First-principles data

gaseous FeF, name: iron monofluoride by r2SCAN-D4//ωB97X-D3(BJ) (remark: not checked against measurements; a ground state's spin is unsure) → vertical ionization energy 8.44 eV, adiabatic ionization energy 8.31 eV, vertical electron affinity 1.38 eV, adiabatic electron affinity 1.39 eV
gaseous ScCl2(NHMe), name: dichloro(methylamido)scandium by PBE0-D3(BJ)//ωB97X-D3(BJ) (remark: not checked against measurements) → vertical ionization energy 9.29 eV, adiabatic ionization energy 8.58 eV, vertical electron affinity 0.88 eV, adiabatic electron affinity 1.09 eV, anion vertical detachment energy 1.30 eV
gaseous Pt(acac)2, name: bis(acetylacetonato)platinum by r2SCAN-D4//ωB97X-D3(BJ) (remark: not checked against measurements) → vertical ionization energy 7.10 eV, adiabatic ionization energy 6.93 eV, adiabatic electron affinity 0.36 eV, anion vertical detachment energy 0.51 eV
gaseous InH(OH)2, name: hydridodihydroxoindium by PBE0-D3(BJ)//ωB97X-D3(BJ) (remark: not checked against measurements) → vertical ionization energy 10.49 eV, adiabatic ionization energy (the cation is rearranged) 7.31 eV, adiabatic electron affinity 0.86 eV, anion vertical detachment energy 1.81 eV
gaseous Re(OMe), name: methoxorhenium by CCSD(T)//ωB97X-D3(BJ) (remark: not checked against measurements) → vertical ionization energy 7.33 eV, adiabatic ionization energy 7.29 eV, vertical electron affinity 0.72 eV, adiabatic electron affinity 1.04 eV, anion vertical detachment energy 1.19 eV
gaseous Mo(EtCp), name: (ethylcyclopentadienyl)molybdenum by r2SCAN-D4//ωB97X-D3(BJ) → vertical ionization energy 6.03 eV
gaseous Sn(tBu)(NMe2)3, name: (tert-butyl)tris(dimethylamido)tin by PBE0-D3(BJ)//ωB97X-D3(BJ) (remark: not checked against measurements) → vertical ionization energy 6.98 eV, adiabatic ionization energy 6.72 eV, adiabatic electron affinity 0.16 eV, anion vertical detachment energy 1.21 eV
gaseous BH(OH), name: hydrido(hydroxo)boron by B2GP-PLYP-D3(BJ)//ωB97X-D3(BJ) (remark: not checked against measurements) → vertical ionization energy 8.38 eV, adiabatic ionization energy 6.92 eV, adiabatic electron affinity -0.05 eV, anion vertical detachment energy 0.23 eV
gaseous ZrCl2, name: zirconium dichloride by r2SCAN-D4//ωB97X-D3(BJ) (remark: not a one-electron transition, so may not be a spectrum's first strong band) → vertical ionization energy 7.58 eV
gaseous SiFClBrI, name: bromochlorofluoroiodosilane by r2SCAN-D4//ωB97X-D3(BJ) (remark: this method's mean absolute error is over its lab check's limit) → vertical ionization energy 9.89 eV
gaseous NbH2, name: niobium dihydride by r2SCAN-D4//ωB97X-D3(BJ) (remark: not checked against measurements; not a one-electron transition, so may not be a spectrum's first strong band) → vertical ionization energy 7.70 eV
gaseous Rh(CO)2(NO), name: dicarbonyl(nitrosyl)rhodium by PBE0-D3(BJ)//ωB97X-D3(BJ) (remark: not checked against measurements) → vertical ionization energy 8.74 eV, adiabatic ionization energy 8.17 eV, vertical electron affinity 1.70 eV, adiabatic electron affinity 2.01 eV, anion vertical detachment energy 2.27 eV
gaseous Ru(CO)(PMe3), name: carbonyl(trimethylphosphine)ruthenium by r2SCAN-D4//ωB97X-D3(BJ) (remark: not checked against measurements; a ground state's spin is unsure) → vertical ionization energy 6.04 eV, adiabatic ionization energy 5.89 eV, vertical electron affinity 0.42 eV, adiabatic electron affinity 0.67 eV
gaseous SnFI3, name: fluorotriiodotin by r2SCAN-D4//ωB97X-D3(BJ) (remark: not checked against measurements) → vertical ionization energy 9.31 eV, adiabatic ionization energy 9.38 eV, adiabatic electron affinity 2.92 eV
gaseous MoOFCl, name: chlorofluorooxomolybdenum by CCSD(T)//ωB97X-D3(BJ) (remark: not checked against measurements) → vertical ionization energy 9.65 eV, adiabatic ionization energy 9.38 eV, vertical electron affinity 1.81 eV, adiabatic electron affinity 1.94 eV, anion vertical detachment energy 1.98 eV
gaseous GaCl3(PH3), name: trichloro(phosphine)gallium by PBE0-D3(BJ)//ωB97X-D3(BJ) (remark: not checked against measurements) → vertical ionization energy 10.48 eV, adiabatic electron affinity (the anion is in loosely held pieces) 1.38 eV, anion vertical detachment energy (the anion is in loosely held pieces) 3.37 eV
gaseous SnCl2(OMe), name: dichloro(methoxo)tin by ωB97M-V//ωB97X-D3(BJ) (remark: not checked against measurements) → vertical ionization energy 9.27 eV, adiabatic ionization energy 8.33 eV, vertical electron affinity 2.97 eV, adiabatic electron affinity 3.83 eV, anion vertical detachment energy 4.42 eV
gaseous TiF4(PMe3), name: tetrafluoro(trimethylphosphine)titanium by PBE0-D3(BJ)//ωB97X-D3(BJ) (remark: not checked against measurements) → vertical ionization energy 9.53 eV, adiabatic ionization energy (the cation is in loosely held pieces) 8.07 eV, vertical electron affinity 0.26 eV, adiabatic electron affinity 1.06 eV, anion vertical detachment energy 1.89 eV
gaseous Mo(C6H6)(CO)2, name: (benzene)dicarbonylmolybdenum by r2SCAN-D4//ωB97X-D3(BJ) (remark: not checked against measurements) → vertical ionization energy 7.14 eV, adiabatic ionization energy 6.97 eV, vertical electron affinity 1.09 eV, adiabatic electron affinity 1.37 eV, anion vertical detachment energy 1.51 eV
gaseous B(NH3), name: ammineboron by CCSD(T)//ωB97X-D3(BJ) (remark: not checked against measurements; the neutral has a lower form) → vertical ionization energy 5.86 eV, adiabatic ionization energy 5.80 eV, adiabatic electron affinity (the anion is in loosely held pieces) 3.66 eV
gaseous Sn(allyl)Cl3, name: (allyl)trichlorotin by B2GP-PLYP-D3(BJ)//ωB97X-D3(BJ) (remark: not checked against measurements) → vertical ionization energy 9.71 eV, adiabatic ionization energy (the cation is rearranged) 9.05 eV, vertical electron affinity 0.52 eV, adiabatic electron affinity (the anion is in loosely held pieces) 2.03 eV
gaseous PdCp(NH2), name: amido(cyclopentadienyl)palladium by r2SCAN-D4//ωB97X-D3(BJ) (remark: not checked against measurements) → vertical ionization energy 7.20 eV, adiabatic ionization energy 6.93 eV, vertical electron affinity 0.86 eV, adiabatic electron affinity (the anion is rearranged) 1.53 eV
gaseous ZnH(CF3), name: hydrido(trifluoromethyl)zinc by r2SCAN-D4//ωB97X-D3(BJ) (remark: not checked against measurements) → vertical ionization energy 10.64 eV, adiabatic ionization energy 9.95 eV, adiabatic electron affinity 0.40 eV, anion vertical detachment energy 1.39 eV
gaseous InMe2(NMe3), name: dimethyl(trimethylamine)indium by B2GP-PLYP-D3(BJ)//ωB97X-D3(BJ) (remark: not checked against measurements) → vertical ionization energy 5.84 eV, adiabatic ionization energy 4.85 eV, vertical electron affinity 0.26 eV, adiabatic electron affinity 0.81 eV, anion vertical detachment energy 1.20 eV
gaseous CH2ClCH2Cl, name: 1,2-dichloroethane by ωB97M-V//ωB97X-D3(BJ) → vertical ionization energy 11.20 eV, adiabatic ionization energy 10.54 eV
gaseous SnHCl, name: chlorohydridotin by PBE0-D3(BJ)//ωB97X-D3(BJ) (remark: not checked against measurements) → vertical ionization energy 9.20 eV, adiabatic ionization energy (the cation is rearranged) 8.50 eV, vertical electron affinity 1.30 eV, adiabatic electron affinity 1.45 eV, anion vertical detachment energy 1.52 eV
gaseous Co(CO)2(NO), name: dicarbonyl(nitrosyl)cobalt by B2GP-PLYP-D3(BJ)//ωB97X-D3(BJ) (remark: not a one-electron transition, so may not be a spectrum's first strong band) → vertical ionization energy 7.68 eV
gaseous Sc(vinyl)Cl2, name: dichloro(vinyl)scandium by r2SCAN-D4//ωB97X-D3(BJ) (remark: not checked against measurements) → vertical ionization energy 9.88 eV, adiabatic ionization energy (the cation is rearranged) 8.84 eV, vertical electron affinity 0.89 eV, adiabatic electron affinity (the anion is rearranged) 1.21 eV, anion vertical detachment energy (the anion is rearranged) 1.63 eV
gaseous LaCl3(OH2), name: aquatrichlorolanthanum by B2GP-PLYP-D3(BJ)//ωB97X-D3(BJ) (remark: not checked against measurements) → vertical ionization energy 10.91 eV, adiabatic ionization energy 9.75 eV, vertical electron affinity 0.62 eV, adiabatic electron affinity 0.92 eV, anion vertical detachment energy 1.41 eV
gaseous Ir(Me-amd)(CO)2, name: dicarbonyl(N,N'-dimethylacetamidinato)iridium by PBE0-D3(BJ)//ωB97X-D3(BJ) (remark: not checked against measurements) → vertical ionization energy 7.46 eV, adiabatic ionization energy 7.23 eV, adiabatic electron affinity 0.18 eV, anion vertical detachment energy 0.95 eV
gaseous SrBr2, name: strontium dibromide by B2GP-PLYP-D3(BJ)//ωB97X-D3(BJ) (remark: not checked against measurements) → vertical ionization energy 9.60 eV, adiabatic ionization energy 8.74 eV, vertical electron affinity 1.02 eV, adiabatic electron affinity 1.19 eV, anion vertical detachment energy 1.31 eV
gaseous RuH3, name: ruthenium trihydride by ωB97M-V//ωB97X-D3(BJ) (remark: not checked against measurements) → vertical ionization energy 8.92 eV, adiabatic ionization energy (the cation is rearranged) 7.67 eV, vertical electron affinity 0.91 eV